Mn2PdSc3 (No. 123) / SevenNet-0 (machine-learned potential) (remark: doubtful: it relaxed to a cell whose proportions differ from the given one's by over 8%) / elastic constant C44: 22.03 GPa / Poisson's ratio (Hill average): 0.379 / longitudinal speed of sound in a polycrystal: 4.442 km/s / transverse speed of sound in a polycrystal: 1.961 km/s / elastic Debye temperature: 255.8 K
C4Ca3Co (No. 12), +1% (100) biaxial strain, out-of-plane dimension fixed / DFT (r2SCAN) (remark: without LO-TO splitting) / highest zone-center phonon: 1639 cm-1
AgAu2CuIn (No. 156) / DFT (LDA) / formation energy: 0.1 eV/atom
RhIr7 (Fm-3m) / PET-OMat-S (machine-learned potential) / lowest optical phonon at the zone centre (negative if imaginary): 102.8 cm⁻¹
Ag2CaGe2 (No. 139), ε_[110] = -1%, uniaxial / DFT (PBEsol) / density of states within about 0.2 eV of the Fermi level: 0.290 states/eV per atom / energy relative to the unstrained cell: 0.319 meV/atom / uniaxial stress, positive in tension: -0.644 GPa
I6Na2Pt (No. 148), uniaxially strained by +3% along [11-20], zero transverse strain / PET-OMat-S+D3(BJ) (machine-learned potential) / energy relative to the unstrained cell: 2.700 meV/atom / uniaxial stress, positive in tension: 0.841 GPa
Hg2MgSe4Zn (No. 160), ε_[0001] = +0.8%, uniaxial / DFT (PBEsol) / volume: 27 Å³/atom
Ba2O4V (No. 139) / hybrid DFT (HSE06) / largest spin moment on one atom: 0.843 μB
LiN2V (No. 122) / SOGGA11 / calculated smallest direct gap: 1.784 eV
AlAs3In3P (No. 160) / hybrid DFT (HSE06) / calculated smallest direct gap: 1.055 eV
Zn5NiO6 (C2/m), +4.5% shear strain between [100] and [010] / AM05 / magnetic moment: 0.2 μB/atom
MgO4Sc2 (No. 227) / OFR2 / formation energy: -3.4 eV/atom
BaAg2SnS2Se2 (C2) / PET-OMat-S+D3(BJ) (machine-learned potential) / formation energy: -0.8 eV/atom
BiCu3S4 (No. 215) / SOGGA / bulk modulus: 82 GPa
TeSe3O8 (Ama2) / PET-OMat-S+D3(BJ) (machine-learned potential) / lowest optical phonon at the zone centre (negative if imaginary): -52.35 cm⁻¹
CrSe4Te2W2 (No. 156), uniaxially strained by -3.6% along [0001], zero transverse strain / GW (G₀W₀@HSE06) (remark: not the ground state; doubtful: the differences between the cells may be largely numerical noise or rounding) / calculated smallest direct gap: 1.023 eV
F5MoNa2 (No. 123) / DFT (LDA) (remark: not the ground state; doubtful: the gap is so narrow that the bands may be inverted) / electron effective mass: 0.60 m_e
HfSe10Zr (No. 38) / HSE06+D3(BJ) / calculated band gap: 0.0 eV
Ca4Po3Te (No. 221) / LDA (VWN) / calculated band gap: 1.3 eV
P2S (No. 11) / r²SCAN+D3(BJ) / highest zone-centre vibration of the computed cell: 497.4 cm⁻¹
MgZn3Te4 (P-43m), +3% biaxial strain in the (110) plane, other dimensions held / DFT (r2SCAN) / energy relative to the unstrained cell: 17.07 meV/atom / mean in-plane stress, positive in tension: 2.859 GPa
KPt2Se3 (No. 166), lattice fixed to that of RbPt2Se3 / DFT (PBEsol) (remark: doubtful) / mean electronic relative permittivity: 9.756 / long-wavelength refractive index (mean over directions): 3.123
In2ZrCl6 (P-3m1) / r²SCAN+rVV10 / lowest optical phonon at the zone centre (negative if imaginary): -33.28 cm⁻¹
Cu2In2IrPdZr2 (No. 115) / DFT (PBEsol) / volume: 17 Å³/atom
Cu4GeS8SiZn2 (No. 6) / SevenNet-l3i5 (machine-learned potential) / formation energy: -0.5 eV/atom
Al2PSb (No. 160), under 4 GPa / DFT (r2SCAN) (remark: without LO-TO splitting) / highest zone-center phonon: 447 cm-1
In2Ni (No. 225), lattice fixed to that of PdIn2 / LDA (VWN) / magnetic moment: 0.0 μB/atom
AsCsKLi4P (No. 25) / PET-MAD-S 1.6+D3(BJ) (machine-learned potential) / bulk modulus: 22 GPa
AlCuTe2 (No. 6) / DD-PBE0 / calculated band gap: 1.5 eV [measured: AlCuTe2 (I-42d): band gap = 2.06 eV]
Ag2Au3 (No. 12), under 8 GPa / EAM (force field) (remark: without LO-TO splitting) / highest zone-center phonon: 173 cm-1
Sc3YO6 (R-3) / hybrid DFT (HSE06) / calculated smallest direct gap: 5.907 eV
CrF6Hg (No. 148) / DFT (r2SCAN) / calculated band gap: 0.6 eV